Computed values

transition-state theory on ωB97M-V//r2SCAN+rVV10 gives the reaction SiCl4(g) + H* → SiCl3* + HCl(g) (exchange with a surface group; the two bonds swap partners) at a surface Si atom at a step's edge on H/Si(001)-(2×1) with unrebonded SB-type steps (4.73 nm² slab cell) (remark: not checked against measurements) a log10 k_ads→TS (k in s⁻¹) at 800 °C of -0.2 and a log10 k_ads→TS (k in s⁻¹) at 1000 °C of 1.8.
binary-encounter-Bethe (BEB) theory on Hartree-Fock orbitals with an ωB97M-V threshold predicts that gaseous Ge2 (name: digermanium) has a peak value of the total electron ionisation cross-section Q_ion of 9.53 Å².
ωB97X-D3(BJ) gives gaseous GeCl3(NSi2H6)⁺ (doublet, cation of: trichloro(disilylamino)germane) a Ge Hirshfeld charge of 0.50 e, a Hirshfeld atomic charge of each Cl of -0.01 e, a Hirshfeld charge on the disilylamido ligand of 0.54 e, a Ge Hirshfeld spin population of 0.03, a Hirshfeld spin density on each chlorine atom of 0.00 and a Hirshfeld spin population on the disilylamido ligand of 0.93.
rev-vdW-DF2 gives cyclo[CCCH2CH2CCHCH2CH]* + O* → cyclo[CCCH2CH2CCCH2CH]* + OH* on Ru(0001) (remark: this method missed its lab check) a reaction barrier referenced to the separately adsorbed reactants of 1.36 eV.